Calculated properties

Compound  System  Functional  Remark  Initial mean Bader charge of surface Hf later bonded to 1 added F [e]  Post-modification mean Bader charge of surface Hf bound to 1 added F [e]  Mean Hf–O back-bond length before modification, for back bonds that stay intact, surface Hf bonded to 1 of the added F [Å]  Final mean length of surviving Hf–O back bonds at surface Hf coordinated by 1 added F [Å]
hydroxylated m-HfO2(001) (7.6 bridging OH/nm²) after adsorption of 7.6 HF/nm²  1.05 nm² supercell  r2SCAN+rVV10  a rebuilt layer, which a real surface needn't reach  2.71  2.77  2.140  2.168